DFT results

At the PBE0-D3(BJ)/SMD//B3LYP-D4 level, the oxidative attack of H2O2 on the Ge–Si bond of the GeH(SiH3)2–SiH3 cluster model of SiGe in water (3 extra explicit waters, c(etchant) = 1 mol/L, oxidation in one step) (remark: this method missed its lab check; the change with temperature is unreliable; ωB97M-V's barriers for Ge and SiGe are far above those from measured etch rates) shows a log10 of the Eyring rate constant per bond (s⁻¹) at 80 °C and 1 M etchant of -5.7.

At the ωB97M-V/C-PCM//B3LYP-D4 level, the aqueous cleavage of the B-O bond of B(OH)2-OPO(OH)2 (a cluster model of borophosphosilicate glass) by HF with H3O⁺ (associative reaction path, 1 M etchant as a preformed complex, 3 added explicit waters) (remark: this method missed its lab check; the change with temperature is unreliable) shows a base-10 logarithm of the per-bond Eyring rate in s⁻¹ at 80 °C and a pre-associated etchant concentration of 1 mol L⁻¹ of 4.9.

According to ωB97M-V/C-PCM//B3LYP-D4, the wet-etch reaction in which liquid water breaks the Si-Si bond of silicon modeled as a Si(OH)F2-SiH3 cluster (associative route in pure H₂O, 3 explicit waters in addition to the reactants) (remark: this method missed its lab check; the change with temperature is unreliable) has a log10(k_Eyring/s⁻¹) per bond at 80 °C in pure water of -4.0 and a log10(k_Eyring/s⁻¹) per bond at 160 °C in pure water of -2.4.

At the LC-ωPBE-D3(BJ)/SMD//B3LYP-D4 level, the aqueous cleavage of the Si-O bond of Si(OH)3-OH by H3PO4 with H3O⁺ (3 further explicit waters, etchant at 1 mol/L, its parts already together, associative path) (remark: this method missed its lab check; the change with temperature is unreliable) shows a base-10 logarithm of the per-bond Eyring rate in s⁻¹ at 80 °C and a pre-associated etchant concentration of 1 mol L⁻¹ of 4.0 and a base-10 logarithm of the per-bond Eyring rate in s⁻¹ at 160 °C and a pre-associated etchant concentration of 1 mol L⁻¹ of 3.7.

At the r2SCAN-D4/SMD//B3LYP-D4 level, the aqueous cleavage of the In-As bond of In(OH)2(H2O)-AsH2 (a cluster model of InAs) by HF2⁻ (3 further explicit waters, etchant at 1 mol/L, a path on which the metal first binds the new group) (remark: this method missed its lab check; the change with temperature is unreliable; the metal has fewer neighbors than in many solids, so may react far more easily than its film; the metal may hold too few waters; ωB97M-V's barriers on metals are below measured ones) shows a log10 of the Eyring rate constant per bond (s⁻¹) at 80 °C and 1 M etchant of -0.6.

At the PBE0-D3(BJ)/SMD//B3LYP-D4 level, the aqueous cleavage of the Hf-O bond of Hf(OH)3-OHf(OH)3 (a cluster model of HfO2) by H2PO4⁻ (3 further explicit waters, etchant at 1 mol/L, a path on which the metal first binds the new group) (remark: this method missed its lab check; the change with temperature is unreliable; the metal has fewer neighbors than in many solids, so may react far more easily than its film; the metal may hold too few waters; ωB97M-V's barriers on metals are below measured ones; forms with a further bridge, which can be much lower, were left out) shows a log10 of the Eyring rate constant per bond (s⁻¹) at 80 °C and 1 M etchant of 2.8 and a log10 of the Eyring rate constant per bond (s⁻¹) at 160 °C and 1 M etchant of 4.4.

At the LC-ωPBE-D3(BJ)/SMD//B3LYP-D4 level, aqueous-phase Ge–H bond breaking by F⁻ attack on a GeH(GeH3)F–H cluster representing germanium (1 M etchant, 3 more waters treated explicitly, associative channel) (remark: this method missed its lab check; the change with temperature is unreliable; a lower path may exist; ωB97M-V's barriers for Ge and SiGe are far above those from measured etch rates) shows a log10 of the Eyring rate constant per bond (s⁻¹) at 80 °C and 1 M etchant of -14.0.

At the ωB97M-V/C-PCM//B3LYP-D4 level, the aqueous-phase hydrolysis of the B-O linkage by H3O⁺ in the B(OH)2-OB(OH)2 cluster representing B2O3 (1 M etchant, 3 more waters treated explicitly, associative channel) (remark: this method missed its lab check; the change with temperature is unreliable; probably too high, as the hydronium must stay beside the bond) shows a log10 of the Eyring rate constant per bond (s⁻¹) at 80 °C and 1 M etchant of -0.1 and a log10 of the Eyring rate constant per bond (s⁻¹) at 160 °C and 1 M etchant of 0.4.

According to r2SCAN-D4/SMD//B3LYP-D4, the aqueous cleavage of the Si-O bond of Si(OH)3-OSi(OH)3 (a cluster model of SiO2) by F⁻ (6 further explicit waters, etchant at 1 mol/L, associative path) (remark: this method missed its lab check; the change with temperature is unreliable) has a log10 of the Eyring rate constant per bond (s⁻¹) at 80 °C and 1 M etchant of 4.2.

According to LC-ωPBE-D3(BJ)/SMD//B3LYP-D4, the aqueous cleavage of the Si-Si bond of SiH2(OH)-Si(SiH3)3 (a cluster model of silicon) by water (3 further explicit waters, in pure water, direct path with no adduct) (remark: this method missed its lab check; the change with temperature is unreliable) has a log10(k_Eyring/s⁻¹) per bond at 80 °C in pure water of -1.0 and a log10(k_Eyring/s⁻¹) per bond at 160 °C in pure water of 0.3.

At the r2SCAN-D4/SMD//B3LYP-D4 level, the rupture of the Si–Si bond in Si(OH)3-SiH3 (a cluster representing silicon) on acid hydrolysis with H3O⁺ in aqueous medium (1 M etchant, 3 more waters treated explicitly, associative channel) (remark: this method missed its lab check; the change with temperature is unreliable; probably too high, as the hydronium must stay beside the bond) shows a log10 of the Eyring rate constant per bond (s⁻¹) at 80 °C and 1 M etchant of -8.8 and a log10 of the Eyring rate constant per bond (s⁻¹) at 160 °C and 1 M etchant of -6.6.

At the LC-ωPBE-D3(BJ)/SMD//B3LYP-D4 level, germanium–chlorine bond scission in Ge(OH)3-Cl on reaction with OH⁻ under aqueous conditions (1 M etchant, 3 more waters treated explicitly, associative channel) (remark: this method missed its lab check; the change with temperature is unreliable) shows a log10 of the Eyring rate constant per bond (s⁻¹) at 80 °C and 1 M etchant of 7.1.

According to ωB97M-V/C-PCM//B3LYP-D4, Si–F bond scission by OH⁻(aq) in the SiH2(SiH3)–F cluster representing a halogen-etched Si surface (1 M etchant, 3 more waters treated explicitly, associative channel) (remark: this method missed its lab check; the change with temperature is unreliable; rough, as its top isn't a saddle) has a log10 of the Eyring rate constant per bond (s⁻¹) at 80 °C and 1 M etchant of 5.6.

At the ωB97M-V/C-PCM//B3LYP-D4 level, the aqueous cleavage of the Si-O bond of Si(OSiH3)2(SiH3)-OSiH3 (a cluster model of silicon's native oxide) by HF (1 M etchant, 3 more waters treated explicitly, associative channel) (remark: this method missed its lab check; the change with temperature is unreliable) shows a log10 of the Eyring rate constant per bond (s⁻¹) at 80 °C and 1 M etchant of 0.5.

According to ωB97M-V/C-PCM//B3LYP-D4, the GeH(SiH3)(OH)-H + H2O2 reaction (aqueous Ge-H oxidation, cluster model of SiGe) (3 extra explicit waters, c(etchant) = 1 mol/L, oxidation in one step) (remark: this method missed its lab check; the change with temperature is unreliable; B3LYP-D4 and ωB97M-V disagree, so the saddle may be misplaced; probably too high, as this functional overestimates saddles with a long O-O bond; ωB97M-V's barriers for Ge and SiGe are far above those from measured etch rates) has a log10 of the Eyring rate constant per bond (s⁻¹) at 80 °C and 1 M etchant of -12.6.

At the LC-ωPBE-D3(BJ)/SMD//B3LYP-D4 level, the aqueous oxidation of the Si-Si bond of SiH2(OH)-SiH2CH3 (a cluster model of carbon-doped silicon) by HO2⁻ (3 additional explicit water molecules, 1 M etchant, stepwise oxidation) (remark: this method missed its lab check; the change with temperature is unreliable) shows a log10 of the Eyring rate constant per bond (s⁻¹) at 80 °C and 1 M etchant of 3.7.

At the LC-ωPBE-D3(BJ)/SMD//B3LYP-D4 level, Si–C bond cleavage by aqueous OH⁻ in the low-k organosilicate cluster model Si(OSiH3)2(OH)-CH3 (1 M etchant, 3 more waters treated explicitly, associative channel) (remark: this method missed its lab check; the change with temperature is unreliable) shows a log10 of the Eyring rate constant per bond (s⁻¹) at 80 °C and 1 M etchant of -10.3.

According to r2SCAN-D4/SMD//B3LYP-D4, the aqueous cleavage of the As-O bond of As(OH)2-OAs(OH)2 (a cluster model of the native oxide of a III-V compound of As) by HF2⁻ (1 M etchant, +3 explicit H2O, direct reaction, no adduct formed) (remark: this method missed its lab check; the change with temperature is unreliable) has a log10 of the Eyring rate constant per bond (s⁻¹) at 80 °C and 1 M etchant of 4.7.

At the r2SCAN-D4/SMD//B3LYP-D4 level, the aqueous cleavage of the Ge-F bond of [GeF5-F]²⁻ by water (helped by HF) (1 M etchant, +3 explicit H2O, dissociative route) (remark: this method missed its lab check; the change with temperature is unreliable; continuum solvation is poor at so high a charge) shows a log10 of the Eyring rate constant per bond (s⁻¹) at 80 °C and 1 M etchant of 0.1.

At the PBE0-D3(BJ)/SMD//B3LYP-D4 level, the aqueous cleavage of the Si-N bond of Si(SiH3)(NH2)2-NHSiH3 (a cluster model of silicon-rich nitride) by HF with H3O⁺ (associative reaction path, 1 M etchant as a preformed complex, 3 added explicit waters) (remark: this method missed its lab check; the change with temperature is unreliable; probably overstates the barrier, as another protonated group would leave first; ωB97M-V's Si-N barriers are far below those from measured etch rates) shows a base-10 logarithm of the per-bond Eyring rate in s⁻¹ at 80 °C and a pre-associated etchant concentration of 1 mol L⁻¹ of 7.7.

According to r2SCAN-D4/SMD//B3LYP-D4, the H3PO4-induced splitting of the Si–N bond in a water-solvated silicon nitride cluster (Si(OH)3-NHSiF3) (1 M etchant, 3 more waters treated explicitly, associative channel) (remark: this method missed its lab check; the change with temperature is unreliable; ωB97M-V's Si-N barriers are far below those from measured etch rates) has a log10 of the Eyring rate constant per bond (s⁻¹) at 80 °C and 1 M etchant of 2.8 and a log10 of the Eyring rate constant per bond (s⁻¹) at 160 °C and 1 M etchant of 2.6.

At the PBE0-D3(BJ)/SMD//B3LYP-D4 level, aqueous Si–N bond cleavage by HF2⁻ at a SiF-NH corner site of the Si4(NH)6 cage model of silicon nitride (other corners H-terminated) (1 M etchant, 3 more waters treated explicitly, associative channel) (remark: this method missed its lab check; the change with temperature is unreliable; ωB97M-V's Si-N barriers are far below those from measured etch rates) shows a log10 of the Eyring rate constant per bond (s⁻¹) at 80 °C and 1 M etchant of 5.5.

According to ωB97M-V/C-PCM//B3LYP-D4, F⁻-induced Si–O bond scission in the SiO2 model cluster Si(OSiH3)3-OSiH3 in water (1 M etchant, 3 more waters treated explicitly, associative channel) (remark: this method missed its lab check; the change with temperature is unreliable) has a log10 of the Eyring rate constant per bond (s⁻¹) at 80 °C and 1 M etchant of -0.8.

At the ωB97M-V/C-PCM//B3LYP-D4 level, the oxidative attack of H2O2 on the Ge–Si bond of the GeF3–SiH3 cluster model of SiGe in water (3 additional explicit water molecules, 1 M etchant, stepwise oxidation) (remark: this method missed its lab check; the change with temperature is unreliable; another path, with a much lower barrier, may be taken instead; ωB97M-V's barriers for Ge and SiGe are far above those from measured etch rates) shows a log10 of the Eyring rate constant per bond (s⁻¹) at 80 °C and 1 M etchant of 3.2.